crystal & space group & theory & remark & excess enthalpy over a mechanical mixture of Fm$\bar{3}$m PbSe and Fm$\bar{3}$m PbTe [meV atom⁻¹] \\
\hline
ordered PbTe$_{0.75}$Se$_{0.25}$ & Pm$\bar{3}$m & revPBE & doubtful: it includes the strain energy of another functional's geometry & 23.22 \\
ordered PbTe$_{0.5}$Se$_{0.5}$ & P4/mmm & LDA & doubtful: it includes the strain energy of another functional's geometry & 34.25 \\